Computed values

Crystal & Space group & System & Theory & Remark & Electron affinity χ [eV] & expt. \\
\hline
TiPt$_{2}$Te$_{2}$Se$_{4}$ & - & 2D sheet & HSE06 & doubtful & 4.17 & - \\
tetragonal GeSc$_{2}$Te$_{4}$ & I$\bar{4}$m2 & (100)-oriented surface, t$_{film}$ = 5.9 Å & LDA & - & 4.52 & - \\
orthorhombic ordered Hg$_{0.5}$Zn$_{0.5}$O & Cmmm & (110)-oriented surface, t$_{film}$ = 18.3 Å & PBE & - & 5.68 & - \\
cubic tin telluride & - & (001)-oriented surface, t$_{film}$ = 15.7 Å & PBE & - & 3.78 & SnTe (Fm-3m): electron affinity = 4.2 eV (8e+20 carriers per cm³, from Al-Al2O3-SnTe junction, tunnelling) \\
zinc blende gallium nitride & F$\bar{4}$3m & (110)-oriented surface, t$_{film}$ = 9.5 Å & PBEsol & - & 4.25 & GaN (P63mc): electron affinity = 4.1 eV \\
RbLaCl4 & R-3m & (11-20) surface, 7.6 Å film & PBE+D3(BJ) & - & 2.80 & - \\
trigonal tin monophosphide & P$\bar{3}$m1 & (11$\bar{2}$0)-oriented surface, t$_{film}$ = 8.3 Å & BLYP & - & 4.12 & - \\
AlN & Fm-3m & (001) surface, 14.2 Å film & PBEsol & - & 1.38 & AlN (wurtzite, P63mc): electron affinity = 1.9 eV (298 K) \\
trigonal Ga$_{3}$P$_{2}$As & P3m1 & (11$\bar{2}$0)-oriented surface, t$_{film}$ = 3.9 Å & HSE06@PBE & - & 3.42 & - \\
SrBiS2F & P4/nmm & sheet, 2 layers & optB88-vdW & doubtful: the k-points may have missed a band edge, or a crossing of bands & 4.66 & - \\
orthorhombic calcium iodide & Pnnm & (001)-oriented surface, t$_{film}$ = 11.4 Å & PBEsol & - & 2.51 & - \\
ordered GaTe$_{0.5}$Se$_{0.5}$ & - & 2D sheet & PBE+D3(BJ) & doubtful & 3.59 & - \\
orthorhombic ordered Sn$_{0.5}$Si$_{0.5}$O$_{2}$ & Cmmm & (010)-oriented surface, t$_{film}$ = 12.7 Å & LDA & - & 5.87 & - \\
titanium dioxide(B) & - & (001)-oriented surface, t$_{film}$ = 6.3 Å & PBE & - & 4.36 & TiO2 (phase not stated): electron affinity = 4.1 eV (from conduction band minimum versus vacuum) \\
rutile VO2 & P42/mnm & (001) surface, 4.2 Å film & r2SCAN & - & 5.04 & - \\
InGaS3 & Cm & (010) surface, 5.7 Å film & HSE06@PBE & - & 4.43 & - \\